Calculations on tetragonal SnZnCuNaS₄ (I4̄, tetragonal) with DFT-PBEsol yield a harmonic average of the effective mass of holes over crystal directions of 0.402 m0, a G_VRH of 18.41 GPa, a VRH-averaged elastic modulus E of 49.94 GPa, a Na₂ZnSnS₄–Cu₂ZnSnS₄ mixing energy (I4̄2m endmembers as reference) of 29.41 meV atom⁻¹, an isotropic Poisson ratio (VRH) of 0.356 and a longitudinal acoustic velocity (polycrystalline average) of 4.651 km/s.
With DFT-PBEsol, we obtain for triclinic Ba₂SeS₃ (P1, triclinic) a harmonic average of the effective mass of holes over crystal directions of 1.213 m0, a G_VRH of 13.28 GPa, a VRH-averaged elastic modulus E of 35.77 GPa, a largest normal-mode wavenumber at the simulation cell's Brillouin-zone center of 457.8 1/cm, a BaS₂–BaSe₂ mixing energy (C2/c endmembers as reference) of 10.75 meV atom⁻¹ and an isotropic Poisson ratio (VRH) of 0.347.
Calculations on hexagonal TiO₂ (titania) (P6₃/mmc, hexagonal) with DFT-r2SCAN (remark: doubtful) yield a harmonic average of the effective mass of holes over crystal directions of 1.478 m0. When TiO2 (anatase, I41/amd) is measured, the hole mass is 0.8 m_e.
Calculations on monoclinic AlGaSe₃ (C2/m, monoclinic) with rev-vdW-DF2 yield a harmonic average of the effective mass of holes over crystal directions of 0.888 m0.
With BLYP, we obtain for rhombohedral SrBaCl₄ (R3̄m, rhombohedral) a harmonic average of the effective mass of holes over crystal directions of 1.285 m0.
Calculations on monoclinic SnPb₄S₅ (C2/m, monoclinic) with DFT-r2SCAN (remark: doubtful) yield a harmonic average of the effective mass of holes over crystal directions of 0.122 m0.
With DFT (LDA), we obtain for wolframite-type magnesium molybdate a harmonic average of the effective mass of holes over crystal directions of 2.790 m0.
Calculations on monoclinic ZnHgCdS₃ (P2₁, monoclinic) with DFT (LDA) yield a harmonic average of the effective mass of holes over crystal directions of 0.199 m0.
With DFT-HSE06, we obtain for monoclinic ZnLi₂SiS₂Te₂ (C2, monoclinic) a harmonic average of the effective mass of holes over crystal directions of 1.251 m0.
With TASK, we obtain for tetragonal SnZnNa₂S₄ (I4̄2m, tetragonal) a harmonic average of the effective mass of holes over crystal directions of 1.701 m0.
Calculations on Rb2K2CdP2 (R-3m) with r2SCAN+D3(BJ) yield a harmonic average of the effective mass of holes over crystal directions of 2.014 m0.
Calculations on rhombohedral LuOF (lutetium oxyfluoride) (R3̄m, rhombohedral) with r2SCAN+rVV10 yield a harmonic average of the effective mass of holes over crystal directions of 1.622 m0.
Calculations on a 2D slab of triclinic C₃NH₅Br (P1̄, triclinic) (2-layer slab) with HSE06+D3 (remark: doubtful) yield a harmonic average of the effective mass of holes over crystal directions of 6.134 m0.
With DFT-r2SCAN, we obtain for tetragonal K₂TeI₄ (I4/mmm, tetragonal) a harmonic average of the effective mass of holes over crystal directions of 3.317 m0, a G_VRH of 4.70 GPa, a VRH-averaged elastic modulus E of 12.12 GPa, a C11 of 26.39 GPa, a C12 of 5.47 GPa and a C13 of 2.61 GPa.
With WC, we obtain for tetragonal AlAgSiSe₄ (I4̄, tetragonal) a harmonic average of the effective mass of holes over crystal directions of 0.840 m0.
With GLLB-SC, we obtain for monoclinic Ga₃SiCP₃ (Pm, monoclinic) a harmonic average of the effective mass of holes over crystal directions of 0.346 m0.